DFT results

r2SCAN+rVV10 on r2SCAN geometries gives (100) cleavage through a layer of substitutional Ge on Cu sites in cubic copper (space group Fm$\bar{3}$m, #225) (Ge areal density 3.92 nm⁻², i.e. 1 per 4 in-plane primitive cells, uncharged cell, interlayer spacing 1.79 Å at the cut) (remark: not checked against measurements) a change in the work of rigid separation from the pure host value, per germanium atom of -0.72 eV, a maximum traction under rigid separation (estimated at the r2SCAN peak-traction opening) of 22.5 GPa and a relative change in cohesive strength vs. the pure crystal (estimated at the r2SCAN peak-stress separation) of -11.0 %.